* La2Rh2Au (P4/mbm): DFT-r2SCAN density 10.15 g/cm³, energy above competing phases 27 meV/atom, cohesive energy 5.21 eV/atom, states at Fermi level 0.62 per eV per atom